Cu6MgOF11 (P1) by r2SCAN+U -> average volume per atom 11.5 Å^3/atom
HfMoIr6 (P4/mmm) by DFT (r2SCAN) -> average volume per atom 14.9 Å^3/atom
Lu5Ge3C (P63/mcm) by DFT (r2SCAN) -> average volume per atom 20.5 Å^3/atom
AgAu2 (Cmcm) by DFT (r2SCAN) -> average volume per atom 17.4 Å^3/atom
Cs2NaMn(CN)6 (P21/c) by DFT (r2SCAN) -> average volume per atom 20.0 Å^3/atom
Li4Sm3TbTe8 (R-3m) by r2SCAN+rVV10 -> average volume per atom 29.2 Å^3/atom
BaGaAl3 (I4mm) by DFT (r2SCAN) -> average volume per atom 23.0 Å^3/atom
La2AuZn3 (Fmmm) by DFT (r2SCAN) -> average volume per atom 23.0 Å^3/atom
Zr6NiSe2 (P-62m) by DFT (r2SCAN) -> average volume per atom 19.4 Å^3/atom
Rb2Cu3Br8 (P-1) by r2SCAN+rVV10 -> average volume per atom 29.7 Å^3/atom
C8H24Cl2N2O (C2/c) by r2SCAN+rVV10 -> average volume per atom 8.3 Å^3/atom
FeP2O7 (P-1) by r2SCAN+U -> average volume per atom 12.9 Å^3/atom
MgHf2Rh3 (P4/mmm) by DFT (r2SCAN) -> average volume per atom 16.6 Å^3/atom
RbAs4F13 (I-4) by DFT (r2SCAN) -> average volume per atom 16.1 Å^3/atom
KScCrCl6 (C2/c) by r2SCAN+U+rVV10 -> average volume per atom 27.2 Å^3/atom
TiPt5Zn4 (P4/mmm) by DFT (r2SCAN) -> average volume per atom 14.4 Å^3/atom
KFeIrO6 (C2) by r2SCAN+U -> average volume per atom 14.9 Å^3/atom
Sc4GeAsS2 (P2/m) by DFT (r2SCAN) -> average volume per atom 19.3 Å^3/atom
Y2CoGa2 (C2/m) by DFT (r2SCAN) -> average volume per atom 20.6 Å^3/atom
CaMn3N3 (P21/m) by DFT (r2SCAN) -> average volume per atom 11.6 Å^3/atom
Sr3Au8Al3 (C2/m) by DFT (r2SCAN) -> average volume per atom 21.7 Å^3/atom
BaSrCa (P3m1) by DFT (r2SCAN) -> average volume per atom 54.1 Å^3/atom
Cu2AuGe4 (C2/m) by DFT (r2SCAN) -> average volume per atom 17.1 Å^3/atom
BiFe2PaO8 (I-4m2) by r2SCAN+U -> average volume per atom 13.2 Å^3/atom